First-principles data

barium titanate (space group P-1) by DFT-HSE06 -> E_form -3.20 eV per atom [expt.: BaTiO3 (P4mm): formation enthalpy -3.4405 eV/atom (298 K)]